First-principles data

r2SCAN molecular dynamics predicts that the recoil ejection of H from the surface of AlN(0001) fully capped at the top Al atoms by NH2 (three in four) and NH3 (one in four) (kick along the outward normal to the H atom, which has 1 H-N bond to the surface and is outermost, 1.00 nm² cell at 0 K, one trajectory after a recoil of 5.737 eV) has a greatest force pulling the H back of 4.94 eV/Å, a rise of the H at the greatest force of 0.62 Å, an angle of its flight from the normal (as the H comes clear) of 49 degrees, a kinetic energy of its lateral motion (as the H comes clear) of 0.30 eV, a kinetic energy of the slab (as the H comes clear) of 0.15 eV and a largest displacement in the slab (as the H comes clear) of 0.51 Å.